Calculated properties

When the etch step (*Si)(*SiF)SiF2 + H2O(g) → (*Si)SiF2(OH) + *SiHF (H2O breaking the Si-Si chain bond; once the site has reacted with 1 F2) on Si(110), with one F on each top Si atom (1.25 nm² cell) is calculated with HSE06-D3(BJ)//r2SCAN+rVV10 (remark: its k-points omit Γ, so the gap may be too wide), the theoretical HOMO–LUMO gap of the thin slab before the step, including surface states is 2.45 eV, the energy of the highest occupied state of the initial slab, referenced to vacuum is -7.45 eV, the E_LUMO (slab, before reaction, vs. vacuum) is -4.99 eV, the theoretical HOMO–LUMO gap of the thin slab at the transition state, including surface states is 1.89 eV and the theoretical thin-slab band gap including surface states with the products adsorbed is 2.47 eV. When the reaction Ga-O-H* + ZnEt2 → Ga-O-ZnEt* + C2H6 (next cycle's ligand exchange; following O-H* + GaMe3 → O-GaMe2* + CH4 and then O-GaMe2* + H2O → O-GaMe(OH)* + CH4 and then O-GaMe(OH)* + H2O → O-Ga(OH)2* + CH4; the grafted Ga is bonded to one O and one OH of the surface) on hydroxylated α-cristobalite SiO2(101) (single silanols, 4.9 OH/nm²) (1.63 nm² supercell) is calculated with HSE06-D3(BJ)//r2SCAN+rVV10 (remark: the starting surface has a lower form), the theoretical HOMO–LUMO gap of the thin slab before reaction (including surface states) is 7.13 eV, the energy of the slab's highest occupied state with respect to vacuum prior to reaction is -8.66 eV, the pre-reaction slab LUMO (vs. vacuum) is -1.53 eV, the theoretical HOMO–LUMO gap of the thin slab at the TS (including surface states) is 4.89 eV, the theoretical thin-slab band gap including surface states after the reaction and removal of any gaseous product is 5.49 eV and the highest occupied level of the slab relative to the vacuum level after the reaction and removal of any gaseous product is -7.02 eV. We ran HSE06-D3(BJ)//r2SCAN+rVV10 on the etch step (*N)SiF3 + CHF3(g) → *N(CHF2) + SiF4(g) (CHF3 breaking the last Si-N back bond; once the site has reacted with 2 HF) on β-Si3N4(0001) with 6.0 NH2 and 6.0 NH per nm² (1.50 nm² cell) and found that its theoretical HOMO–LUMO gap of the thin slab before the step, including surface states is 4.50 eV, its energy of the highest occupied state of the initial slab, referenced to vacuum is -5.32 eV, its E_LUMO (slab, before reaction, vs. vacuum) is -0.82 eV, its theoretical thin-slab band gap including surface states after the reaction step and removal of any gaseous product is 4.47 eV, its highest occupied energy level of the slab relative to vacuum after the reaction step and removal of any gaseous product is -5.27 eV and its vacuum-referenced energy of the slab's lowest unoccupied state after reaction and desorption of any volatile product is -0.80 eV.